rev-vdW-DF2 gives Al(N(CH3)2)(acac) adsorbed on Al/Rh-terminated RhAl(110) (acac: acetylacetonate) a shortest adsorbate-to-substrate Al–Rh bond distance of 2.39 Å, a shortest aluminum-aluminum bond from adsorbate to surface of 2.85 Å, a shortest adsorbate-to-substrate N–Al bond distance of 2.08 Å, a longest intra-adsorbate C-C bond length of 1.49 Å, an intramolecular Al–O bond length of the adsorbed species of 1.84 Å and an intramolecular C–O bond length of the adsorbed species of 1.30 Å.